crystal; symmetry; case; functional; Drude plasma frequency [eV]; observed
ThYSe2; R-3m; wavelength: 633, thickness: 10; PBEsol, from the optical spectrum; 5.56; -
ZnPdAs; F-43m; -; r2SCAN, from the optical spectrum; 6.44; -
Nb4C2PCl2; R3m; wavelength: 633, thickness: 10; r2SCAN+rVV10, from the optical spectrum; 4.01; -
Rb2Ag3BH4; P3; -; r2SCAN+rVV10, from the optical spectrum; 4.52; -
TaSeS; P6_3mc; -; r2SCAN, from the optical spectrum; 1.99; -
Ni5SiB2; I4/mcm; -; r2SCAN, from the optical spectrum; 3.86; -
PtZrP; Pnma; wavelength: 633, thickness: 10; PBEsol, from the optical spectrum; 2.90; -
Ga4Zn4Au; I4/mmm; -; r2SCAN, from the optical spectrum; 9.44; -
TiBiS2; R-3m; -; r2SCAN, from the optical spectrum; 5.33; -
Ni4Ga3Si; R3; -; r2SCAN, from the optical spectrum; 4.20; -
half-Heusler AuLiSb; -; -; r2SCAN, from the optical spectrum; 6.33; -
SnIrMgLi; F-43m; -; r2SCAN, from the optical spectrum; 6.66; -
Li2CuAl3; P63/mmc; -; r2SCAN, from the optical spectrum; 4.58; -
modified-fluorite ruthenium oxide; -; -; r2SCAN, from the optical spectrum; 2.62; RuO2 (P42/mnm): plasma energy = 5.22 eV (Drude term of Drude-Lorentz fit, bulk)
In4AuLi; P4/nbm; -; r2SCAN, from the optical spectrum; 6.63; -
GaPtGe; P4/nmm; wavelength: 1240, thickness: 10; r2SCAN, from the optical spectrum; 6.42; -